Compound, Symmetry, Functional, Remark, Result
cubic Laves phase SrPd2, Fd-3m, DFT-PBEsol, -, lowest optical phonon at the zone centre (negative if imaginary) 83.26 cm⁻¹
NiCu5Ti4, No. 123, DFT-PBEsol, doubtful, largest spin moment on one atom 0.505 μB